{"formula": "ZnNaAsO₄", "sg": "I4̄", "xc": "DFT (PBEsol)", "static dielectric constant κ": 7.2}
{"formula": "lithium calcium iodide Li₂CaI₄", "sg": "C2/m", "case": "(110) surface, slab thickness = 13.0 Å", "xc": "HISS+SOC", "remark": "doubtful: it includes the strain energy of another functional's geometry", "surface energy γ [J/m^2]": 0.17}
{"formula": "BaMg2", "sg": "P63/mmc", "case": "neutral Mg vacancy (12-fold site), 36-atom cell", "xc": "vdW-DF3-opt2", "density of states within about 0.4 eV of the Fermi energy [states/eV per atom]": 0.864}
{"formula": "GaAlAgLiS₄", "sg": "I4̄", "xc": "optB88-vdW", "E_form [eV/atom]": -1.07}
{"formula": "niobium molybdenum cobalt silicide NbMoCo₂Si₂", "sg": "Pmn2₁", "xc": "HSE06 hybrid DFT", "density of states within about 0.4 eV of the Fermi energy [states/eV per atom]": 0.334, "mixing energy relative to NbCoSi and MoCoSi in the Pnma structure [meV/atom]": -9.433}
{"formula": "YScIr", "sg": "Pnma", "xc": "vdW-DF3-opt2", "remark": "doubtful: it includes the strain energy of another functional's geometry", "E_form [eV/atom]": -0.82}
{"formula": "magnesium vanadium iodide MgVI₄", "sg": "R3̄m", "case": "Mg-site Sc (Sc_Mg), substituted fraction x = 1/4", "xc": "rVV10", "net spin magnetic moment per cell [Bohr magnetons]": 13, "maximum site-projected spin moment [Bohr magnetons]": 2.792}
{"formula": "Al₂Li₂SeS₃", "sg": "C2", "xc": "HSE06 hybrid DFT", "remark": "doubtful", "hole effective mass mh* harmonically averaged over directions [m0]": 0.722}
{"formula": "CaMgNiGe2", "sg": "I-4m2", "case": "Sr substituting for Ca, 1 in 5", "xc": "r²SCAN+SOC", "density of states within about 0.4 eV of the Fermi energy [states/eV per atom]": 0.479}
{"formula": "Ce-Sn compound CeSn", "sg": "P6₃/mmc", "xc": "DFT (PBEsol)", "E_form [eV/atom]": -0.23}
{"formula": "In5Ga2As2Sb5", "sg": "R3m", "case": "neutral Sb-on-In antisite (site 3 of 5), 42-atom cell, from the pure elements", "xc": "SevenNet-l3i5 (machine-learned potential)", "defect formation energy [eV]": 1.08}
{"formula": "La4Pd2Sn5", "sg": "C2/m", "case": "Y substituting for La (15-fold site), 1 in 12", "xc": "r²SCAN+SOC", "density of states within about 0.4 eV of the Fermi energy [states/eV per atom]": 0.474}
{"formula": "famatinite-type Cu₃AsSe₄", "case": "Cu-site Ir (Ir_Cu) (site 2 of 2), substituted fraction x = 1/12", "xc": "r2SCAN meta-GGA", "density of states within about 0.4 eV of the Fermi energy [states/eV per atom]": 0.380}
{"formula": "Pr2Ag2O5", "sg": "C2/m", "xc": "HSE06 hybrid DFT", "calculated bandgap [eV]": 0.00}
{"formula": "barium strontium oxide Ba₃SrO₄", "sg": "Cmmm", "xc": "HSE06 hybrid DFT", "cell parameter a [Å]": 7.706, "cell length b [Å]": 10.89, "unit-cell edge length c [Å]": 3.847}
{"formula": "TaHf₂SSe₅", "case": "neutral Se vacancy (V_Se) (site 1 of 5) in a sheet, 27-atom supercell", "xc": "optB88-vdW", "vacuum work function [eV]": 5.08}
{"formula": "Co2Pd3", "sg": "R-3m", "xc": "PBEsol+DMFT", "largest persistent d-electron local moment in the paramagnet [Bohr magnetons]": 1.495, "largest instantaneous d-shell moment m_inst [Bohr magnetons]": 1.902, "quasiparticle mass renormalisation": 3.058}
{"formula": "sodium iridium sulfide NaIrS₂", "sg": "P3̄m1", "xc": "HSEsol", "calculated smallest direct gap [eV]": 2.340, "hole effective mass mh* harmonically averaged over directions [m0]": 0.920}
{"formula": "gallium aluminum selenide GaAlSe₃", "sg": "Cmc2₁", "xc": "HSE06+D3", "average volume per atom [Å³/atom]": 23.0}
{"formula": "Mn-Co-Ga compound Mn₃Co₄Ga", "sg": "I4/mmm", "xc": "HSEsol", "density of states within about 0.2 eV of the Fermi energy [states/eV per atom]": 0.309, "spin polarization P close to the Fermi level [%]": -23.19, "maximum site-projected spin moment [Bohr magnetons]": 3.614}
{"formula": "tantalum telluride Ta₂Te₃", "case": "Te-site Se (Se_Te) (site 1 of 3) in a sheet, substituted fraction x = 1/18", "xc": "r2SCAN meta-GGA", "cell parameter a [Å]": 3.565, "cell length b [Å]": 10.30, "height difference Δz between the highest and lowest atoms [Å]": 4.166, "average bond length at the dopant site (4 nearest neighbors) [Å]": 2.700, "change in the in-plane area per atom [%]": -0.550}
{"formula": "calcium titanium nickel arsenide Ca₂TiNi₃As₄", "sg": "C222", "xc": "r2SCAN meta-GGA", "density of states within about 0.4 eV of the Fermi energy [states/eV per atom]": 0.457}
{"formula": "Y-Au-Ga compound YAuGa₆", "sg": "P4/mmm", "case": "Au-site Pd (Pd_Au), substituted fraction x = 1/4", "xc": "SOGGA11", "density of states within about 0.4 eV of the Fermi energy [states/eV per atom]": 0.287}
{"formula": "BiCa₂PO₆", "sg": "Cmc2₁", "xc": "DFT (PBEsol)", "elastic Debye temperature θD [K]": 349.4}